We ran optB88-vdW on neutral Se$_{Pb}$ in MgPbSSe (P-6m2) (32-atom host supercell, chemical potentials taken from the elemental phases) (remark: doubtful: it includes the strain energy of another functional's geometry) and found that its defect formation enthalpy ΔH$_{f}$ is 2.48 eV.
When neutral V$_{Sn}$ (site 1 of 2) in HgPb$_{2}$Sn$_{3}$Te$_{6}$ (P-1) (36-atom host supercell, chemical potentials taken from the elemental phases) is calculated with MS-PBEl (remark: doubtful: it includes the strain energy of another functional's geometry), the defect formation enthalpy ΔH$_{f}$ is 0.63 eV.
We ran N12 on neutral V$_{Sb}$ (next to 2 Al and 2 Ga) in AlGa$_{3}$Sb$_{4}$ (P-4m2) (32-atom host supercell, chemical potentials taken from the elemental phases) (remark: doubtful: it includes the strain energy of another functional's geometry) and found that its defect formation enthalpy ΔH$_{f}$ is 3.31 eV.
When neutral Ca$_{Mg}$ in BaCaMgZn (F-43m) (32-atom host supercell, chemical potentials taken from the elemental phases) is calculated with PBEsol, the defect formation enthalpy ΔH$_{f}$ is 0.57 eV.
When neutral C$_{i}$ in Co$_{8}$Ni (I4/mmm) (nickel-rich, 27 atoms/cell) is calculated with PET-OMat-S (machine-learned potential), the defect formation enthalpy ΔH$_{f}$ is 0.56 eV.
We ran PBEsol+D3(BJ) on neutral V$_{O}$ (next to 1 Al and 3 Mg) in AlLuMgO$_{4}$ (R3m) (28-atom host supercell, chemical potentials taken from the elemental phases) (remark: doubtful: it includes the strain energy of another functional's geometry) and found that its defect formation enthalpy ΔH$_{f}$ is 6.60 eV.
When a neutral Ga vacancy (site 1 of 3) in In3Ga3Se5Te (P3m1) (48-atom cell, from the pure elements) is calculated with r2SCAN+D3(BJ), the defect formation enthalpy ΔH$_{f}$ is 2.29 eV.
When neutral V$_{Ag}$ (4-fold site) in Ag$_{4}$BaMg$_{2}$Zn (R-3m) (32-atom host supercell, chemical potentials taken from the elemental phases) is calculated with r2SCAN+SOC (remark: doubtful: it includes the strain energy of another functional's geometry), the defect formation enthalpy ΔH$_{f}$ is 0.34 eV.
When a neutral antimony-on-lutetium antisite in LuSb2O4Cl (P4/mmm) (relative to the pure elements, supercell of 32 atoms) is calculated with MACE-MPA-0 (machine-learned potential), the defect formation enthalpy ΔH$_{f}$ is 6.99 eV.
We ran r2SCAN on neutral Ti$_{Hf}$ (site 2 of 3) in C$_{2}$Hf$_{5}$N$_{4}$Ti (P-3m1) (36-atom host supercell, chemical potentials taken from the elemental phases) and found that its defect formation enthalpy ΔH$_{f}$ is 0.07 eV.
We ran vdW-DF on a neutral Rh vacancy (next to 11 Pt and 1 Rh) in Rh3Pt13 (Amm2) (32-atom cell, Rh-rich) (remark: doubtful: it includes the strain energy of another functional's geometry) and found that its defect formation enthalpy ΔH$_{f}$ is 0.23 eV.
We ran r2SCAN on a neutral La vacancy in La6Al2O (Fm-3m) (36-atom cell, from the pure elements) (remark: doubtful) and found that its defect formation enthalpy ΔH$_{f}$ is 1.14 eV.
When neutral H$_{i}$ in Rh$_{2}$RuTa (P4/mmm) (32-atom host supercell, chemical potentials taken from the elemental phases) is calculated with PBEsol, the defect formation enthalpy ΔH$_{f}$ is -0.43 eV.
We ran PET-OMAD-S (machine-learned potential) on neutral V$_{Hf}$ in HfInPd$_{2}$ (P4/mmm) (32-atom host supercell, chemical potentials taken from the elemental phases) and found that its defect formation enthalpy ΔH$_{f}$ is 2.40 eV.
We ran MACE-MPA-0 (machine-learned potential) on a neutral Zr vacancy (site 1 of 2) in HfZr2TaN4 (P3m1) (32-atom cell, from the pure elements) and found that its defect formation enthalpy ΔH$_{f}$ is 3.15 eV.
We ran SevenNet-l3i5 (machine-learned potential) on neutral Ba$_{i}$ in Ba$_{2}$CaSe$_{4}$Sr (P2/m) (32-atom host supercell, chemical potentials taken from the elemental phases) and found that its defect formation enthalpy ΔH$_{f}$ is 1.05 eV.
We ran PBEsol on neutral V$_{Ta}$ in Co$_{2}$NiTa (P4/mmm) (32-atom host supercell, chemical potentials taken from the elemental phases) and found that its defect formation enthalpy ΔH$_{f}$ is 4.20 eV.
When neutral Zn$_{Pt}$ in Pt$_{2}$ScZn$_{3}$ (P6/mmm) (36-atom host supercell, chemical potentials taken from the elemental phases) is calculated with MS-PBEl (remark: doubtful: it includes the strain energy of another functional's geometry), the defect formation enthalpy ΔH$_{f}$ is 0.83 eV.
When a neutral Ag-on-Zr antisite in MgZrPdAg (F-43m) (32-atom cell, from the pure elements) is calculated with rev-vdW-DF2 (remark: doubtful: it includes the strain energy of another functional's geometry), the defect formation enthalpy ΔH$_{f}$ is 0.82 eV.
We ran r2SCAN on neutral V$_{Ge}$ (site 1 of 2) in BaGe$_{2}$LaRu$_{2}$ (P4mm) (24-atom host supercell, chemical potentials taken from the elemental phases) and found that its defect formation enthalpy ΔH$_{f}$ is 3.52 eV.
We ran LDA on neutral As$_{Sb}$ (site 2 of 5) in AsIn$_{6}$Sb$_{5}$ (P4mm) (24-atom host supercell, chemical potentials taken from the elemental phases) (remark: doubtful: it includes the strain energy of another functional's geometry) and found that its defect formation enthalpy ΔH$_{f}$ is 0.16 eV.
When neutral v$_{F}$ (site 1 of 3) in B$_{2}$F$_{8}$V (C2/m) (33-atom host supercell, chemical potentials taken from the elemental phases) is calculated with rVV10, the defect formation enthalpy ΔH$_{f}$ is 6.04 eV.
When neutral N$_{i}$ in Al$_{2}$CaZn$_{4}$ (I4/mmm) (28-atom host supercell, chemical potentials taken from the elemental phases) is calculated with HSE06 (remark: doubtful: it includes the strain energy of another functional's geometry), the defect formation enthalpy ΔH$_{f}$ is -0.25 eV.
When neutral V$_{Zn}$ in Pt$_{4}$SbSrZn (P-1) (42-atom host supercell, chemical potentials taken from the elemental phases) is calculated with HSE06 (remark: doubtful: it includes the strain energy of another functional's geometry), the defect formation enthalpy ΔH$_{f}$ is 1.45 eV.
We ran MACE-MPA-0 (machine-learned potential) on neutral B$_{i}$ in Ga$_{12}$Mg (Im-3) (magnesium-rich, 52 atoms/cell) (remark: doubtful: the cell's symmetry or starting geometry may have kept it from a lower structure) and found that its defect formation enthalpy ΔH$_{f}$ is 1.63 eV.
We ran HSE06 on neutral P$_{i}$ in Ba$_{3}$Cu$_{4}$P$_{4}$ (P-3m1) (33-atom host supercell, chemical potentials taken from the elemental phases) (remark: doubtful: it includes the strain energy of another functional's geometry) and found that its defect formation enthalpy ΔH$_{f}$ is -0.46 eV.
When neutral V$_{Ag}$ in Ag$_{2}$CaGe$_{2}$ (I4/mmm) (25-atom host supercell, chemical potentials taken from the elemental phases) is calculated with PBEsol, the defect formation enthalpy ΔH$_{f}$ is 0.90 eV.
When neutral Li$_{i}$ in Ge$_{2}$STe (Cc) (32-atom host supercell, chemical potentials taken from the elemental phases) is calculated with PBEsol, the defect formation enthalpy ΔH$_{f}$ is -0.37 eV.
When neutral As$_{Te}$ (6-fold site) in a sheet of As$_{2}$Te$_{3}$ (arsenic-rich, 35 atoms/cell) is calculated with rMS-RPBEl (remark: doubtful: it includes the strain energy of another functional's geometry), the defect formation enthalpy ΔH$_{f}$ is 0.90 eV.
We ran HSE06 on neutral V$_{Bi}$ (site 2 of 2) in Bi$_{2}$KNa$_{2}$Rb$_{3}$ (P3m1) (32-atom host supercell, chemical potentials taken from the elemental phases) (remark: doubtful: it includes the strain energy of another functional's geometry) and found that its defect formation enthalpy ΔH$_{f}$ is 2.52 eV.
We ran LDA on a neutral Zr vacancy (17-fold site) in Zr5CSb3 (P63/mcm) (36-atom cell, from the pure elements) (remark: doubtful: it includes the strain energy of another functional's geometry) and found that its defect formation enthalpy ΔH$_{f}$ is 2.98 eV.
We ran LDA on a neutral Ga vacancy (5-fold site) in CaNiGa6 (P4/mmm) (32-atom cell, from the pure elements) (remark: doubtful: it includes the strain energy of another functional's geometry) and found that its defect formation enthalpy ΔH$_{f}$ is 0.99 eV.